Relaxed structures from a DFT study of these cases:
- N on O's site with added F near the interface of amorphous SiO2 on amorphous InGaZnO4
- N on O's site near the interface of amorphous SiO2 on amorphous InGaZnO4

They can include metastable forms and reference structures, such as a clean host or a free molecule. Learned potentials proposed many of the starting structures, and made any amorphous part.

A periodic cell (FGa20In20NO149Si35Zn20, charge +6), relaxed in r2SCAN:
246
Lattice="11 0 0 0 11 0 0 0 26.3236" pbc="T T T"
O 6.959 4.421 0.048
Si 9.345 10.012 0.128
Zn 8.829 1.996 0.315
Zn 0.517 5.579 0.315
O 7.646 9.881 0.27
O 6.682 1.775 0.384
O 4.528 10.174 0.415
O 4.671 3.707 0.539
O 1.649 7.226 0.503
O 9.807 0.455 0.566
O 2.153 2.482 0.577
Ga 6.218 0.032 0.697
In 5.478 5.706 0.909
O 9.636 5.878 0.858
O 1.867 10.268 0.863
O 6.723 7.357 1.123
O 10.062 8.951 1.192
Ga 0.856 8.443 1.686
Zn 3.042 3.838 1.796
In 8.701 7.405 1.796
O 9.021 3.13 1.919
In 1.924 1.051 2.017
O 1.075 4.588 2.033
Zn 4.428 9.467 2.504
O 5.947 10.862 2.522
Ga 10.634 3.527 2.604
O 4.231 5.406 2.634
O 2.378 8.435 2.88
Zn 7.715 2.377 3.001
O 10.827 7.275 2.958
O 0.403 1.915 3.133
O 5.911 2.834 3.207
O 3.246 10.883 3.33
O 3.096 2.514 3.355
Zn 0.808 5.759 3.591
Zn 3.596 7.006 3.602
O 8.11 8.54 3.581
Ga 5.423 4.497 3.789
O 6.88 5.641 3.83
Zn 7.324 10.274 3.773
In 4.899 1.177 3.97
O 0.103 9.848 4.034
O 8.411 0.894 4.13
Ga 1.976 9.797 4.146
O 4.992 8.307 4.151
O 10.281 4.45 4.281
In 10.461 0.757 4.538
Zn 6.74 7.443 4.645
In 9.924 8.188 4.6
O 2.276 6.125 4.849
Ga 2.428 2.22 5.064
In 8.341 4.902 5.141
O 6.153 10.948 5.291
O 1.505 0.621 5.394
O 4.615 4.604 5.457
O 7.123 3.291 5.653
O 8.603 6.915 5.713
O 2.533 9.035 5.732
O 4.052 1.774 5.869
Zn 5.058 9.35 5.928
O 1.711 3.58 6.119
Zn 10.779 3.666 6.064
In 7.707 1.334 6.194
O 9.927 1.878 6.222
Ga 1.835 7.406 6.155
Ga 3.011 4.933 6.33
O 0.043 7.546 6.279
Ga 5.573 3.651 6.757
O 6.19 8.003 6.926
F 8.311 10.2 6.886
O 9.394 4.704 7.127
In 2.113 10.591 7.116
Ga 9.793 6.557 7.291
O 2.717 6.438 7.422
O 4.202 10.178 7.54
Ga 4.404 1.025 7.64
O 5.992 1.921 7.585
O 6.449 4.997 7.761
O 3.823 3.977 7.891
Ga 7.561 8.765 7.88
O 0.071 0.129 8.171
O 2.623 1.271 8.245
Zn 10.188 2.011 8.191
O 8.312 2.212 8.33
Zn 5.592 6.713 8.366
Ga 7.871 4.062 8.54
O 8.863 7.638 8.466
O 1.463 9.067 8.488
Ga 2.368 3.026 8.628
O 0.037 9.045 8.625
N 10.394 10.194 8.589
O 0.154 6.204 8.829
O 0.527 3.25 8.866
Ga 6.677 1.578 9.397
In 2.188 6.97 9.427
O 4.23 7.73 9.467
O 6.941 9.473 9.467
O 4.951 0.749 9.632
Ga 10.711 4.642 9.777
In 4.786 9.661 9.754
Zn 4.838 4.291 9.889
O 8.863 4.91 9.87
O 6.579 3.362 9.969
Zn 10.051 7.405 10.062
O 3.212 3.127 10.32
O 6.053 6.06 10.414
O 3.298 5.722 10.727
O 7.623 0.842 10.783
O 10.401 10.676 10.838
O 0.854 7.867 10.926
In 8.334 9.946 11.019
O 2.997 10.192 11.062
In 3.468 1.269 11.224
Ga 7.714 5.739 11.153
Zn 1.074 9.796 11.196
O 9.677 2.68 11.444
O 0.468 5.022 11.428
Ga 4.679 6.796 11.464
O 8.721 7.267 11.459
Zn 2.277 4.248 11.609
In 7.584 2.579 11.928
Ga 10.662 1.229 12.005
O 1.45 1.8 12.059
O 4.966 8.553 12.136
O 5.431 2.062 12.159
O 7.528 4.583 12.589
Zn 10.239 4.063 12.684
In 0.579 6.843 12.764
O 7.776 9.52 12.947
O 4.716 5.71 13.118
In 3.212 9.485 13.167
O 9.939 0.127 13.391
O 3.578 0.801 13.415
Zn 8.622 7.729 13.41
O 1.278 10.077 13.363
O 2.467 4.351 13.541
O 2.502 7.06 13.465
Si 5.123 1.382 13.625
O 10.408 8.401 13.568
O 10.099 5.701 13.735
Ga 6.045 9.086 13.664
O 6.036 0.053 13.831
O 10.826 2.743 14.02
Si 3.302 5.712 13.99
Si 10.812 9.897 14.049
O 8.212 2.15 14.079
In 1.939 2.284 14.12
Zn 7.972 0.191 14.185
In 6.087 4.337 14.174
O 6.93 7.583 14.381
O 5.213 2.579 14.673
O 4.414 9.048 14.766
Si 9.517 2.591 15.004
Si 9.867 5.521 15.374
O 3.681 5.684 15.54
O 9.202 4.065 15.59
O 10.513 10.022 15.631
O 6.603 5.332 15.784
O 8.861 6.709 15.811
Si 7.22 6.787 15.814
O 9.891 1.533 16.149
O 2.153 2.12 16.06
O 0.306 5.66 16.06
Si 4.244 9.703 16.294
O 2.92 10.615 16.354
O 5.578 10.57 16.43
O 8.057 10.799 16.426
Si 9.687 0 16.646
O 4.6 3.741 17.043
O 6.665 7.648 17.035
Si 3.799 5.126 17.09
Si 2.605 1.036 17.155
Si 6.712 0.184 17.377
O 6.496 1.785 17.443
O 4.238 8.55 17.39
O 2.287 4.97 17.635
Si 0.772 5.533 17.623
O 3.951 1.427 17.973
Si 5.134 2.536 17.973
O 4.665 6.117 18.026
Si 5.365 7.559 18.019
O 10.098 10.717 18.149
O 1.439 0.834 18.235
O 0.713 7.022 18.248
O 10.729 4.549 18.371
O 6.693 10.521 18.845
Si 0.061 0.694 19.051
O 10.206 2.061 19.137
O 5.486 3.111 19.437
O 5.924 8.063 19.448
Si 10.449 3.57 19.638
Si 1.233 7.405 19.73
O 2.698 8.094 19.655
Si 6.01 9.6 20.012
O 3.226 4.097 20.328
O 4.46 9.951 20.351
O 0.342 0.071 20.495
O 9.183 4.094 20.529
O 0.246 8.438 20.488
O 0.759 3.494 20.569
O 1.355 6.029 20.56
Si 4.785 3.887 20.656
O 5.39 5.378 20.89
Si 3.415 8.843 20.907
Si 1.851 4.57 21.011
Si 0.683 9.749 21.352
O 6.806 9.73 21.399
O 2.257 9.616 21.733
O 4.114 7.669 21.808
O 4.946 3.019 22.015
Si 8.863 3.932 22.101
Si 5.088 6.412 22.093
O 7.545 3.057 22.39
O 6.524 7.011 22.512
O 2.009 4.625 22.616
O 10.881 9.838 22.741
O 10.186 3.314 22.806
O 6.116 0.85 22.863
Si 6.144 2.447 22.926
O 8.632 5.373 22.888
O 8.973 8.039 22.85
Si 6.792 10.389 22.889
Si 7.967 6.833 23.159
O 4.456 5.517 23.332
O 8.366 10.597 23.253
Si 9.499 9.466 23.434
Si 3.025 4.902 23.813
O 6.046 9.519 24.04
Si 10.591 3.279 24.362
O 5.867 2.899 24.475
O 3.065 3.488 24.648
O 0.756 2.195 24.66
O 2.433 6.11 24.758
O 7.716 6.807 24.794
O 10.918 4.755 24.999
O 9.75 9.361 25.038
O 9.137 3.013 25.103
O 2.792 8.921 25.138
O 2.937 0.718 25.18
Si 2.255 2.227 25.278
In 8.745 5.091 25.507
In 6.34 8.261 25.561
Si 2.84 7.375 25.669
Si 5.975 3.141 26.049
Si 3.018 10.297 25.975
O 4.4 7.176 26.157

A periodic cell (FGa20In20NO149Si35Zn20, charge +5, net moment 1 μB), relaxed in r2SCAN:
246
Lattice="11 0 0 0 11 0 0 0 26.3236" pbc="T T T"
O 6.94 4.448 0.029
Si 9.345 10.03 0.148
O 7.643 9.906 0.258
O 6.688 1.804 0.373
Zn 8.829 2.033 0.387
Zn 0.48 5.599 0.411
O 4.553 10.197 0.401
O 4.659 3.718 0.539
O 1.621 7.257 0.544
O 9.798 0.474 0.599
O 2.117 2.527 0.608
Ga 6.233 0.068 0.705
In 5.471 5.729 0.905
O 9.594 5.911 0.897
O 1.88 10.325 0.878
O 6.709 7.386 1.154
O 10.045 8.954 1.201
Zn 3.032 3.878 1.825
Ga 0.822 8.444 1.78
In 8.679 7.428 1.881
In 1.897 1.073 2.04
O 9.05 3.118 2.009
O 1.058 4.621 2.116
Zn 4.456 9.49 2.532
O 5.976 10.892 2.518
O 4.261 5.423 2.635
Ga 10.65 3.535 2.716
O 2.369 8.466 2.918
O 10.781 7.285 3.005
Zn 7.768 2.374 3.139
O 5.962 2.894 3.191
O 0.453 1.94 3.276
O 3.104 2.53 3.336
O 3.268 10.91 3.32
Zn 3.604 7.032 3.591
Zn 0.766 5.793 3.716
O 8.118 8.577 3.656
Ga 5.47 4.548 3.798
In 4.897 1.247 3.898
O 6.933 5.68 3.878
Zn 7.284 10.293 3.851
O 0.143 9.869 3.973
O 5.016 8.318 4.132
O 8.434 0.872 4.231
Ga 2.015 9.851 4.21
O 10.274 4.45 4.373
In 10.501 0.73 4.662
In 9.946 8.251 4.681
O 2.345 6.113 4.83
Zn 6.759 7.465 4.751
Ga 2.391 2.204 5.032
In 8.341 4.926 5.231
O 6.024 0.019 5.265
O 1.602 0.563 5.452
O 4.678 4.665 5.465
O 7.116 3.269 5.695
O 4.099 1.949 5.807
O 8.614 6.961 5.792
O 2.61 9.023 5.75
Zn 5.01 9.342 5.907
O 1.718 3.572 6.102
O 0.138 7.248 6.114
Zn 10.775 3.654 6.179
Ga 1.926 7.394 6.178
In 7.699 1.336 6.274
O 9.928 1.874 6.312
Ga 3.039 4.91 6.282
F 7.979 10.169 6.71
Ga 5.539 3.604 6.759
O 10.606 9.827 6.8
O 6.192 7.951 6.881
O 9.363 4.717 7.183
Ga 9.865 6.569 7.306
In 2 10.415 7.291
Ga 4.358 0.997 7.395
O 2.851 6.402 7.394
O 4.259 10.181 7.555
O 5.938 1.849 7.681
O 6.424 4.944 7.794
Ga 7.56 8.738 7.841
N 10.186 10.447 7.773
O 3.835 3.926 7.874
O 2.688 1.218 8.236
O 0.094 0.209 8.289
Zn 5.609 6.678 8.328
Zn 10.152 1.974 8.351
O 8.271 2.204 8.397
O 9.028 7.814 8.424
Ga 2.374 2.977 8.587
Ga 7.853 4.048 8.59
O 1.591 8.914 8.612
O 0.54 3.274 8.797
O 0.183 6.221 8.782
In 2.265 7.051 9.339
O 6.928 9.507 9.392
Ga 6.572 1.551 9.5
O 4.356 7.713 9.481
Ga 10.758 4.681 9.723
In 4.753 9.68 9.715
Zn 4.799 4.257 9.821
O 8.903 4.88 9.891
O 4.933 0.712 9.969
O 6.532 3.355 10.029
Zn 10.195 7.572 9.978
O 3.163 3.061 10.313
Zn 1.034 9.695 10.336
O 6.226 6.155 10.4
O 3.419 5.678 10.59
O 10.338 10.505 10.789
O 7.584 0.865 10.885
O 0.922 7.8 10.943
In 8.3 9.914 10.929
O 2.85 10.068 11.039
In 3.189 1.138 11.126
Ga 7.869 5.871 11.145
Ga 4.769 6.815 11.339
O 9.813 2.572 11.403
O 0.525 4.986 11.377
O 8.883 7.39 11.454
Zn 2.368 4.313 11.552
Ga 10.638 0.99 11.909
In 7.792 2.695 11.879
O 1.346 1.664 12.046
O 4.902 8.551 12.107
O 5.76 2.619 12.618
O 7.713 4.702 12.554
Zn 10.481 3.921 12.659
In 0.47 6.825 12.703
O 7.689 9.58 12.876
In 2.965 9.156 13.024
O 4.693 5.743 13.052
O 3.66 1.103 13.217
O 9.986 0.089 13.433
O 2.436 7.007 13.416
Zn 8.63 7.917 13.441
O 2.493 4.297 13.483
O 10.48 8.427 13.636
Ga 5.937 9.175 13.609
Si 5.157 1.498 13.678
O 10.177 5.582 13.707
O 6.029 0.163 13.811
O 1.42 10.208 13.834
In 6.151 4.415 13.946
Si 3.285 5.675 13.933
Zn 8.012 0.231 14.026
In 1.914 2.154 14.074
O 8.278 2.173 14.058
O 10.887 2.764 14.145
Si 10.883 9.912 14.176
O 6.875 7.702 14.356
O 4.295 9.191 14.656
O 5.189 2.684 14.813
Si 9.531 2.602 15.045
Si 9.852 5.504 15.32
O 3.627 5.676 15.495
O 9.172 4.071 15.624
O 6.526 5.361 15.632
O 8.817 6.715 15.638
Si 7.176 6.806 15.719
O 10.385 9.995 15.714
O 2.31 2.107 16.003
O 0.247 5.688 16.082
O 9.842 1.537 16.204
Si 4.165 9.71 16.234
O 5.489 10.6 16.402
O 2.846 10.582 16.493
O 7.979 10.812 16.468
Si 9.595 0.009 16.698
O 4.561 3.729 17.021
Si 3.756 5.125 17.039
O 6.689 7.577 17.03
Si 2.575 1.052 17.183
O 4.237 8.482 17.249
Si 6.63 0.191 17.361
O 6.42 1.793 17.441
O 2.252 4.972 17.612
Si 0.735 5.541 17.627
Si 5.08 2.547 17.997
O 4.638 6.093 17.986
Si 5.349 7.536 17.959
O 3.888 1.453 18.058
O 1.327 0.974 18.186
O 10.019 10.758 18.211
O 0.691 7.029 18.256
O 10.71 4.561 18.406
O 6.608 10.538 18.834
Si 0 0.748 19.066
O 10.128 2.099 19.222
O 5.455 3.169 19.432
O 5.855 8.076 19.398
Si 10.416 3.61 19.689
Si 1.205 7.423 19.733
O 2.676 8.103 19.654
Si 5.955 9.6 19.994
O 3.196 4.129 20.355
O 4.415 9.962 20.358
O 0.374 0.104 20.482
O 0.218 8.469 20.472
O 0.734 3.522 20.608
O 9.17 4.165 20.589
O 1.321 6.058 20.583
Si 4.758 3.92 20.669
O 5.368 5.405 20.904
Si 3.384 8.845 20.915
Si 1.824 4.604 21.042
Si 0.661 9.773 21.344
O 6.763 9.724 21.378
O 2.226 9.609 21.747
O 4.095 7.682 21.817
O 4.938 3.033 22.011
Si 5.071 6.432 22.114
Si 8.846 3.962 22.157
O 7.534 3.067 22.413
O 6.513 7.025 22.516
O 1.989 4.672 22.644
O 10.844 9.872 22.721
O 6.093 0.855 22.843
Si 6.126 2.453 22.931
O 10.17 3.351 22.861
O 8.964 8.049 22.878
Si 6.759 10.387 22.872
O 8.599 5.389 22.966
Si 7.939 6.863 23.202
O 8.333 10.602 23.23
O 4.44 5.539 23.351
Si 9.479 9.492 23.441
Si 3.001 4.949 23.845
O 6.027 9.508 24.02
Si 10.582 3.31 24.419
O 5.838 2.901 24.475
O 0.749 2.22 24.685
O 3.04 3.536 24.676
O 2.417 6.168 24.773
O 7.678 6.854 24.828
O 9.754 9.418 25.039
O 10.92 4.783 25.059
O 2.949 0.77 25.206
O 9.134 3.042 25.162
O 2.776 8.961 25.17
Si 2.243 2.267 25.314
In 8.736 5.136 25.534
In 6.308 8.314 25.605
Si 2.809 7.418 25.712
Si 5.963 3.158 26.05
Si 3.024 10.341 25.999
O 4.373 7.21 26.192

A periodic cell (FGa20In20NO149Si35Zn20, charge +5, net moment 1 μB), relaxed in r2SCAN:
246
Lattice="11 0 0 0 11 0 0 0 26.3236" pbc="T T T"
O 6.941 4.481 0.028
Si 9.322 10.047 0.131
O 7.623 9.936 0.234
O 4.596 10.216 0.32
O 6.697 1.836 0.381
Zn 8.825 2.073 0.418
Zn 0.495 5.684 0.409
O 4.665 3.75 0.549
O 1.598 7.345 0.548
O 9.771 0.498 0.565
O 2.174 2.522 0.619
Ga 6.226 0.103 0.713
In 5.473 5.756 0.933
O 9.599 5.915 0.893
O 1.928 10.338 0.887
O 6.712 7.412 1.158
O 10.037 8.977 1.166
Ga 0.869 8.577 1.833
Zn 3.054 3.877 1.873
In 8.701 7.452 1.856
O 9.056 3.183 2.003
In 1.989 1.081 2.072
O 1.097 4.645 2.062
O 5.978 10.848 2.514
Zn 4.498 9.431 2.577
Ga 10.688 3.566 2.677
O 4.298 5.41 2.668
O 2.56 8.452 2.876
O 10.869 7.309 2.973
O 0.456 1.951 3.17
Zn 7.79 2.438 3.161
O 5.957 2.849 3.174
O 3.358 10.916 3.332
O 3.114 2.522 3.396
O 8.195 8.579 3.608
O 0.318 9.872 3.64
Zn 0.843 5.809 3.664
Zn 3.695 7.012 3.667
Ga 5.513 4.511 3.807
Zn 7.377 10.292 3.755
O 6.956 5.668 3.871
In 4.969 1.2 3.988
O 8.495 0.885 4.122
O 5.115 8.297 4.219
Ga 2.116 9.828 4.177
O 10.342 4.493 4.326
In 10.539 0.696 4.509
In 10.033 8.298 4.626
O 2.384 6.061 4.84
Zn 6.86 7.469 4.764
Ga 2.432 2.121 5.101
In 8.405 4.947 5.208
O 6.249 10.96 5.271
O 1.553 0.48 5.42
O 4.685 4.546 5.46
O 7.198 3.27 5.602
O 8.676 6.978 5.732
O 2.644 8.963 5.71
O 4.072 1.715 5.858
Zn 5.165 9.366 5.963
O 1.754 3.513 6.144
Zn 10.823 3.689 6.12
O 0.175 7.374 6.138
O 9.728 10.038 6.147
In 7.787 1.325 6.221
O 10.003 1.903 6.186
Ga 1.965 7.343 6.168
Ga 3.076 4.848 6.324
Ga 5.645 3.622 6.759
O 6.315 8.011 6.973
N 10.681 10.129 7.009
O 9.441 4.772 7.149
In 2.115 10.334 7.249
Ga 9.894 6.634 7.285
O 2.85 6.356 7.409
O 4.301 10.146 7.549
Ga 4.389 0.992 7.622
O 5.985 1.915 7.555
O 6.51 5.01 7.71
F 7.662 10.656 7.672
O 3.861 3.868 7.885
Ga 7.561 8.806 8.049
O 10.465 10.847 7.982
O 2.571 1.169 8.204
Zn 10.2 1.919 8.176
O 8.34 2.28 8.299
Zn 5.674 6.695 8.393
O 9.153 7.969 8.389
Ga 2.36 2.938 8.591
Ga 7.897 4.092 8.562
O 1.644 8.948 8.641
O 0.518 3.211 8.822
O 0.196 6.224 8.787
Ga 6.7 1.563 9.323
In 2.267 7.044 9.355
O 4.348 7.682 9.498
O 4.955 0.741 9.639
Ga 10.753 4.665 9.704
O 6.898 9.138 9.731
In 4.784 9.646 9.784
O 6.579 3.354 9.92
Zn 4.812 4.221 9.858
O 8.91 4.922 9.873
Zn 10.202 7.562 9.995
O 3.18 3.053 10.297
Zn 1.121 9.762 10.339
O 6.194 6.071 10.424
O 3.384 5.66 10.627
O 7.636 0.819 10.706
O 10.427 10.615 10.704
O 0.93 7.852 10.946
In 8.404 9.936 10.96
O 2.963 10.164 11.054
In 3.436 1.222 11.235
Ga 7.842 5.798 11.186
O 9.717 2.582 11.448
O 0.491 4.972 11.377
Ga 4.752 6.775 11.373
O 8.933 7.265 11.5
Zn 2.321 4.267 11.555
In 7.633 2.595 11.844
Ga 10.693 1.069 11.887
O 1.414 1.732 12.024
O 4.889 8.525 12.129
O 5.544 2.184 12.189
O 7.603 4.592 12.569
Zn 10.365 3.947 12.651
In 0.465 6.823 12.682
O 7.73 9.565 12.871
In 2.979 9.198 13.039
O 4.702 5.718 13.086
O 9.992 0.091 13.359
O 3.612 0.997 13.378
O 2.432 7.01 13.397
Zn 8.629 7.881 13.429
O 2.484 4.3 13.494
Si 5.169 1.478 13.622
O 10.471 8.424 13.62
Ga 5.944 9.176 13.603
O 10.139 5.601 13.708
O 6.034 0.105 13.812
O 1.404 10.205 13.828
Si 3.276 5.683 13.934
Zn 8.005 0.212 14.012
O 8.25 2.143 14.043
In 1.921 2.186 14.068
O 10.865 2.773 14.124
In 6.124 4.353 14.074
Si 10.862 9.918 14.135
O 6.882 7.715 14.356
O 5.314 2.615 14.731
O 4.29 9.177 14.683
Si 9.502 2.601 15.014
Si 9.819 5.507 15.321
O 3.581 5.715 15.505
O 9.127 4.071 15.592
O 6.496 5.416 15.696
O 8.803 6.725 15.671
Si 7.161 6.846 15.738
O 10.336 10.019 15.67
O 2.19 2.166 16.053
O 0.216 5.675 16.087
O 9.832 1.559 16.194
Si 4.154 9.759 16.226
O 5.459 10.666 16.406
O 2.828 10.643 16.468
O 7.957 10.842 16.48
Si 9.573 0.03 16.673
O 4.525 3.786 17.04
Si 3.732 5.176 17.048
O 6.66 7.665 17.02
Si 2.563 1.088 17.192
O 4.209 8.57 17.293
Si 6.609 0.248 17.354
O 6.421 1.849 17.46
O 2.23 5.016 17.639
Si 0.709 5.56 17.628
O 3.879 1.501 18.038
Si 5.073 2.608 17.982
O 4.609 6.162 17.984
Si 5.325 7.597 17.954
O 1.33 1.006 18.221
O 10.025 10.779 18.182
O 0.652 7.051 18.259
O 10.688 4.584 18.423
O 6.58 10.585 18.828
Si 10.971 0.772 19.058
O 10.109 2.124 19.227
O 5.431 3.189 19.444
O 5.841 8.113 19.402
Si 10.394 3.637 19.703
Si 1.181 7.439 19.729
O 2.653 8.122 19.657
Si 5.933 9.642 19.977
O 3.166 4.137 20.378
O 4.39 9.993 20.355
O 0.353 0.127 20.474
O 0.198 8.491 20.468
O 0.704 3.549 20.635
O 9.147 4.185 20.607
O 1.302 6.082 20.59
Si 4.733 3.94 20.674
O 5.328 5.433 20.901
Si 3.366 8.87 20.912
Si 1.801 4.629 21.062
Si 0.643 9.793 21.335
O 6.744 9.768 21.361
O 2.207 9.639 21.739
O 4.077 7.716 21.82
O 4.925 3.068 22.026
Si 5.049 6.459 22.113
Si 8.827 3.986 22.176
O 7.523 3.084 22.432
O 6.498 7.042 22.498
O 1.965 4.715 22.665
O 10.82 9.906 22.705
O 6.068 0.882 22.853
Si 6.108 2.48 22.944
O 10.154 3.372 22.878
O 8.944 8.073 22.854
Si 6.741 10.419 22.856
O 8.58 5.413 22.989
Si 7.914 6.896 23.203
O 8.319 10.635 23.205
O 4.42 5.58 23.359
Si 9.455 9.512 23.423
Si 2.99 4.977 23.864
O 6.039 9.503 23.987
Si 10.593 3.345 24.428
O 5.832 2.925 24.488
O 0.758 2.265 24.707
O 3.047 3.555 24.673
O 2.406 6.178 24.818
O 7.657 6.904 24.828
O 9.725 9.443 25.015
O 10.909 4.833 25.051
O 2.788 8.981 25.148
O 2.942 0.782 25.18
O 9.156 3.084 25.195
Si 2.261 2.285 25.326
In 8.718 5.184 25.525
In 6.264 8.357 25.629
Si 2.799 7.452 25.734
Si 3.048 10.359 25.979
Si 5.964 3.189 26.062
O 4.364 7.234 26.211

A periodic cell (FGa20In20NO149Si35Zn20, charge +6), relaxed in HSE06:
246
Lattice="11 0 0 0 11 0 0 0 26.3236" pbc="T T T"
O 6.95 4.411 0.009
Si 9.334 10.006 0.09
Zn 8.837 1.994 0.297
Zn 0.516 5.572 0.318
O 7.64 9.869 0.266
O 6.678 1.759 0.376
O 4.511 10.186 0.378
O 9.802 0.442 0.52
O 4.684 3.685 0.536
O 1.658 7.216 0.459
O 2.173 2.439 0.575
Ga 6.201 0.017 0.679
O 1.859 10.242 0.845
In 5.478 5.682 0.888
O 9.628 5.854 0.856
O 6.74 7.323 1.079
O 10.081 8.937 1.118
Ga 0.893 8.452 1.628
In 8.727 7.428 1.703
Zn 3.052 3.795 1.811
O 9.026 3.108 1.915
In 1.877 1.028 2.011
O 1.075 4.565 2.031
Zn 4.382 9.453 2.454
O 5.908 10.815 2.5
Ga 10.627 3.526 2.614
O 4.29 5.363 2.635
O 2.515 8.386 2.788
O 10.924 7.291 2.902
Zn 7.718 2.356 2.986
O 0.385 1.908 3.128
O 5.912 2.743 3.28
O 3.196 10.876 3.304
O 3.093 2.485 3.377
O 8.184 8.565 3.469
Zn 0.841 5.754 3.593
Zn 3.692 6.972 3.626
Zn 7.331 10.282 3.718
Ga 5.441 4.425 3.802
O 6.894 5.572 3.796
O 0.157 9.853 3.827
In 4.859 1.105 3.999
Ga 1.986 9.695 4.04
O 8.423 0.881 4.131
O 5.068 8.288 4.201
O 10.279 4.464 4.274
Zn 6.809 7.428 4.413
In 10.449 0.726 4.529
In 9.981 8.207 4.519
O 2.365 6.081 4.831
Ga 2.372 2.186 5.051
In 8.368 4.96 5.138
O 6.205 10.943 5.267
O 1.379 0.641 5.401
O 4.586 4.468 5.455
O 8.563 7.004 5.646
O 2.524 8.985 5.648
O 7.149 3.367 5.681
O 3.876 1.445 5.885
O 0.079 7.252 6.044
Zn 5.243 9.327 6.01
O 1.692 3.562 6.105
Zn 10.75 3.692 6.08
Ga 1.861 7.36 6.109
In 7.685 1.398 6.175
O 9.884 1.913 6.211
Ga 3.002 4.896 6.34
O 10.03 9.954 6.488
Ga 5.615 3.726 6.798
In 2.312 10.629 6.92
O 9.362 4.816 7.126
Ga 9.779 6.657 7.228
O 6.235 8.083 7.202
O 2.722 6.447 7.424
N 10.63 10.137 7.54
O 5.914 2.004 7.55
O 4.243 10.132 7.584
F 7.681 10.668 7.58
Ga 4.413 0.995 7.738
O 6.401 5.07 7.811
O 0.683 9.466 7.806
O 3.744 3.947 7.894
Zn 10.113 1.992 8.187
Ga 7.541 8.88 8.156
O 2.573 1.184 8.293
O 8.252 2.352 8.323
O 9.118 7.977 8.374
O 10.277 10.959 8.368
Zn 5.607 6.781 8.522
Ga 2.301 2.956 8.603
Ga 7.838 4.159 8.562
O 0.467 3.258 8.828
O 0.172 6.249 8.802
Ga 6.7 1.652 9.356
In 2.213 6.845 9.452
O 5.006 0.734 9.624
O 4.145 7.756 9.586
Ga 10.696 4.69 9.731
O 6.941 9.271 9.842
Zn 4.758 4.245 9.887
O 8.858 4.979 9.864
In 4.816 9.652 9.899
O 6.521 3.421 9.978
Zn 10.114 7.537 10.003
O 3.14 3.065 10.293
O 6.135 6.218 10.473
O 7.637 0.927 10.749
O 3.386 5.622 10.707
O 0.924 7.947 10.811
O 10.4 10.741 10.952
Zn 1.072 9.884 11.093
In 8.39 10.09 11.145
O 2.996 10.245 11.076
Ga 7.77 5.806 11.201
In 3.472 1.285 11.253
O 0.496 5.069 11.37
O 9.677 2.711 11.496
Ga 4.688 6.809 11.492
O 8.917 7.221 11.514
Zn 2.252 4.196 11.614
In 7.581 2.624 11.932
Ga 10.665 1.267 12.095
O 1.457 1.846 12.114
O 5.421 2.044 12.145
O 4.913 8.59 12.18
O 7.491 4.611 12.587
Zn 10.309 4.082 12.689
In 0.529 6.909 12.678
O 7.768 9.548 13.008
O 4.689 5.742 13.134
In 3.184 9.536 13.201
O 3.581 0.821 13.436
O 2.447 7.033 13.417
Zn 8.634 7.785 13.437
O 1.277 10.136 13.411
O 9.921 0.159 13.478
O 2.477 4.33 13.538
Si 5.125 1.402 13.626
O 10.433 8.439 13.582
O 10.173 5.701 13.737
Ga 6.028 9.108 13.682
O 6.03 0.078 13.859
O 10.832 2.738 14.038
Si 3.26 5.717 13.981
O 8.209 2.18 14.087
Si 10.819 9.931 14.088
In 1.947 2.294 14.159
In 6.068 4.383 14.164
Zn 7.953 0.225 14.277
O 6.912 7.589 14.372
O 5.218 2.62 14.64
O 4.396 9.079 14.78
Si 9.513 2.604 15.01
Si 9.893 5.536 15.36
O 3.642 5.691 15.531
O 9.226 4.085 15.587
O 10.516 10.026 15.673
O 6.614 5.34 15.777
O 8.867 6.726 15.751
Si 7.227 6.793 15.796
O 2.142 2.101 16.087
O 0.306 5.686 16.086
O 9.871 1.546 16.162
Si 4.245 9.709 16.315
O 2.922 10.613 16.398
O 5.58 10.57 16.455
O 8.055 10.818 16.453
Si 9.689 0.016 16.669
O 4.579 3.746 17.032
O 6.687 7.645 17.028
Si 3.788 5.138 17.079
Si 2.602 1.034 17.187
Si 6.707 0.196 17.398
O 6.482 1.794 17.449
O 4.254 8.541 17.39
O 2.286 4.991 17.648
Si 0.768 5.542 17.641
O 3.946 1.442 17.992
Si 5.123 2.552 17.969
O 4.678 6.117 18
Si 5.385 7.553 18.005
O 10.096 10.728 18.17
O 1.444 0.828 18.27
O 0.699 7.021 18.279
O 10.733 4.546 18.378
O 6.694 10.535 18.863
Si 0.063 0.692 19.074
O 10.212 2.058 19.148
O 5.483 3.136 19.424
O 5.941 8.061 19.431
Si 10.45 3.568 19.639
O 2.695 8.083 19.669
Si 1.231 7.398 19.754
Si 6.011 9.59 20.005
O 3.225 4.097 20.342
O 4.462 9.934 20.342
O 0.34 0.067 20.515
O 9.178 4.082 20.52
O 0.253 8.436 20.508
O 0.758 3.495 20.567
O 1.357 6.026 20.585
Si 4.785 3.89 20.653
O 5.389 5.38 20.884
Si 3.42 8.834 20.909
Si 1.849 4.563 21.018
Si 0.697 9.746 21.363
O 6.797 9.707 21.394
O 2.27 9.616 21.735
O 4.123 7.665 21.811
O 4.962 3.01 21.998
Si 8.863 3.922 22.091
Si 5.086 6.402 22.091
O 7.55 3.048 22.392
O 6.516 6.991 22.534
O 2.001 4.596 22.621
O 6.121 0.838 22.839
O 10.186 3.311 22.798
O 8.966 8.037 22.806
O 10.899 9.822 22.753
Si 6.15 2.433 22.913
O 8.636 5.369 22.854
Si 6.804 10.384 22.87
Si 7.979 6.823 23.135
O 8.383 10.602 23.191
O 4.448 5.493 23.311
Si 9.494 9.459 23.396
Si 3.025 4.88 23.804
O 6.09 9.523 24.043
Si 10.59 3.289 24.351
O 5.862 2.865 24.463
O 0.749 2.207 24.667
O 3.062 3.474 24.651
O 2.446 6.097 24.735
O 7.756 6.801 24.772
O 10.908 4.761 24.99
O 9.701 9.347 24.999
O 2.901 0.697 25.149
O 9.14 3.022 25.092
O 2.801 8.907 25.115
Si 2.248 2.212 25.273
In 8.747 5.082 25.502
In 6.361 8.231 25.527
Si 2.854 7.361 25.64
Si 3.007 10.285 25.947
Si 5.975 3.12 26.033
O 4.413 7.156 26.129
